Simulation summary

monoclinic HfO2, O-site P, O sublattice position coordinated by 4 Hf atoms, mean separation 2.20 Å, total spin magnetization 0 μB (charge state +3), 1 μB (charge state +2), metastable state of the +2 defect by HSE (remark: it has rearranged away from the named sites; one charge is never the lowest (negative U); the carrier changes its orbital on the way; from an extrapolated curve; such barriers missed their lab check, and real ones can be far lower) -> classical electron capture barrier at charge +3 from the configuration coordinate diagram 0.01 eV
β-Si3N4 (space group P63/m), interstitial N, net spin 0 μB at charge +1 and 1 μB at charge 0 by r²SCAN (remark: such barriers missed their lab check, and real ones can be far lower) -> classical activation energy for hole capture at charge 0, from the CC diagram 0.03 eV, Marcus hole-capture barrier, q = 0 0.03 eV